Calculated properties

We ran DFT-r2SCAN on a PKA on the S sublattice of tungsten(IV) sulfide (2H polytype, bonded to 3 W, 168-atom cell at 0 K, r2SCAN+rVV10 lattice, recoil about 3° off [11-20] and 47° from a bonded neighbour, impact parameter 0.2 Å to the S atom 3.2 Å ahead, single trajectory at 24.8 eV recoil energy) (remark: not checked against measurements) and found that its highest potential energy of any trajectory frame, referenced to the ideal crystal is 20.45 eV. We ran HSE06 on r²SCAN geometries on a recoiling P atom in GaP (space group F-43m) (bonded to 4 Ga, 144-atom cell at 0 K, kicked along [-0.08 -1 -0.75], 33° from pointing at a bonded neighbour, on a line that passes 0.6 Å from the P atom 3.8 Å ahead, one trajectory after a recoil of 20.6 eV) (remark: not checked against measurements) and found that its highest potential energy of any trajectory frame, referenced to the ideal crystal is 16.73 eV. When a PKA on the N sublattice of boron nitride (space group F-43m, no. 216) (PKA bonded to 4 B, 184-atom supercell, T = 0 K, recoil about 3° off [-1-1-1] and 3° from the direction to a bonded neighbor, impact parameter 0.1 Å with the B atom 1.6 Å ahead, single trajectory at a PKA energy of 97.2 eV) is calculated with DFT-r2SCAN (remark: not checked against measurements), the highest potential energy of any trajectory frame, referenced to the ideal crystal is 67.20 eV. We ran PBEsol on r²SCAN geometries on a PKA on the Sb sublattice of antimony tritelluride (tetradymite-type (R-3m), 6-fold Te coordination of the PKA, 140 atoms, 0 K, r2SCAN+rVV10 lattice constants, PKA launched ~3° from the reversed direction of one bond, 3° from the nearest PKA→neighbour bond vector, polar angle 127° from c, passing 0.2 Å from the Te atom 3.2 Å along its path, one run with E_PKA = 22.6 eV) (remark: not checked against measurements) and found that its highest potential energy of any trajectory frame, referenced to the ideal crystal is 11.42 eV.